Computed values

tetragonal gallium(III) sulfide (I$\bar{4}$, No. 82) by r2SCAN+rVV10 => minimum eigenvalue of the hole effective-mass tensor 8.80 m_0, maximum eigenvalue of the hole effective-mass tensor 11.77 m_0, splitting between the spin-up and spin-down valence band maxima 0.00 eV, energy separation to the next band at the valence band maximum 0.14 eV